Calculated properties

crystal; space group; method; result
MnAl₃; P-6m2, #187; r²SCAN; magnetic moment 0.1 Bohr magnetons per atom
Mn3SnC; Pm-3m; PBEsol+DMFT at 600 K with a fixed double counting; "DMFT magnetic-ion character of the band-edge states (lesser of the two edge values, 0 if there is no gap or a broad band defines it) 0.00 %; average long-lived magnetic moment of the Mn atoms from DMFT 2.70 Bohr magnetons"